{"compound": "SrMgGe₃", "space_group": "#63", "method": "r²SCAN", "elastic stiffness C11 [GPa]": 86.6, "elastic stiffness C12 [GPa]": 32.3, "elastic stiffness C13 [GPa]": 20.0, "elastic stiffness C22 [GPa]": 69.6, "elastic stiffness C23 [GPa]": 38.8, "elastic stiffness C33 [GPa]": 117}
{"compound": "Y2Cu2O2TeSe", "space_group": "P4mm", "method": "HSE06", "calculated smallest direct gap [eV]": 2.04, "calculated band gap with SOC [eV]": 1.86, "calculated SOC-corrected minimum direct gap [eV]": 1.86}
{"compound": "BaPdP₂O₇", "space_group": "#62", "method": "r²SCAN", "electron effective mass along the b axis [m0]": 3.9, "me*[001] [m0]": 14}
{"compound": "Sr2CaV2O8", "space_group": "R-3m", "method": "r²SCAN", "avg. Bader vol. (Sr) [Å^3]": 16.0, "avg. Bader vol. (Ca) [Å^3]": 13.1, "avg. Bader vol. (V) [Å^3]": 7.2, "avg. Bader vol. (O) [Å^3]": 14.9}
{"compound": "La3Ru2", "space_group": "R-3c", "system": "99Ru Mössbauer spectrum", "method": "r²SCAN", "δ(Ru) relative to metallic Ru [mm/s]": 0.05, "quadrupole coupling eQV_zz at the Ru site [mm/s]": -0.46, "principal EFG component Vzz at the Ru site [×10²¹ V/m²]": -5.97, "EFG asymmetry parameter η at the Ru site": 0.00}
{"compound": "NaAg2AsO4", "space_group": "I-42m", "method": "r²SCAN", "magnitude of the O quadrupole coupling constant [MHz]": 7.68, "O NQR frequency ν_NQR (highest line) [MHz]": 2.29}
{"compound": "CaRuSb₂", "space_group": "#129", "method": "r²SCAN", "energy width ΔE of the hyperbolic window [eV]": 0.30, "average interband contribution to Im(ε) in the 800–2500 nm range": 21}
{"compound": "inverse perovskite Ba₃GeO", "space_group": "#62", "method": "r2SCAN+rVV10", "elastic stiffness C11 [GPa]": 67.5, "elastic stiffness C12 [GPa]": 24.1, "elastic stiffness C13 [GPa]": 30.2, "elastic stiffness C22 [GPa]": 73.6, "elastic stiffness C23 [GPa]": 29.1, "elastic stiffness C33 [GPa]": 74.0}